DFT results

TiN in Fm-3m, cubic, ordered alloy with Mo substituting for 1 of 8 Ti atoms, neutral Ti7MoN8 cell of symmetry Fm-3m by RPBE -> mean a-axis lattice parameter in terms of the host cell 4.281 Å